First-principles data

Q: What does DD-PBE0 on HSE06 geometries give for Rh_Si in 3C-SiC (3C polytype, charge 0, spin 1/2, about C3v symmetry, nucleus: C with 4 Si at 1.88 to 1.89 Å, 4.76 Å from the atom with the most spin, mean of 3 alike)?
A: The ¹³C Fermi contact term a is 12.5 MHz, the anisotropic ¹³C HFC A_aniso (A∥ = A_iso + 2A_aniso) is 1.56 MHz and the Voronoi spin population of the atom is 0.015 electrons.

Q: What does DD-PBE0 on HSE06 geometries give for Au on C's site in C (space group Fd-3m) (charge -2, spin 1/2, about Cs symmetry, nucleus: C with 4 C at 1.52 to 1.55 Å, 5.36 Å from the atom with the most spin)?
A: The ¹³C Fermi contact term a is 18.7 MHz, the anisotropic ¹³C HFC A_aniso (A∥ = A_iso + 2A_aniso) is 1.44 MHz and the Voronoi spin population of the atom is 0.012 electrons.

Q: What does DD-PBE0 on HSE06 geometries give for C_O-Nb_Zr in m-ZrO2 (charge -2, spin 1/2, on the O site with 4 Zr at a mean 2.21 Å, about C1 symmetry, nucleus: C with 1 Nb at 2.02 Å and 3 Zr at 2.15 to 2.21 Å, part of the defect, 2.02 Å from the atom with the most spin)?
A: The ¹³C Fermi contact term a is -13.5 MHz, the anisotropic ¹³C HFC A_aniso (A∥ = A_iso + 2A_aniso) is 2.69 MHz and the Voronoi spin population of the atom is 0.001 electrons.

Task: estimate the PBEsol on HSE06 geometries result for C on O's site next to Ca on Hf's site in monoclinic HfO2 (space group P21/c) (charge 0, spin 1, on the O site with 3 Hf at a mean 2.08 Å, about C1 symmetry, nucleus: C with 1 O at 1.33 Å, 3 Hf at 2.34 to 2.75 Å and 1 Ca at 2.42 Å, part of the defect and with the most spin).
Answer: ¹³C Fermi contact term a 51.7 MHz, anisotropic ¹³C HFC A_aniso (A∥ = A_iso + 2A_aniso) -28.3 MHz and Voronoi spin population of the atom 1.146 electrons

Q: What does r2SCAN on HSE06 geometries give for C on Al's site next to Zn on Al's site in alpha-Al2O3 (space group R-3c) (charge -1, spin 1/2, about C1 symmetry, nucleus: C with 3 O at 1.36 to 1.40 Å, part of the defect and with the most spin) (remark: in a test radical the isotropic part was over 25% off the all-electron value)?
A: The ¹³C Fermi contact term a is 435 MHz and the anisotropic ¹³C HFC A_aniso (A∥ = A_iso + 2A_aniso) is 83.4 MHz.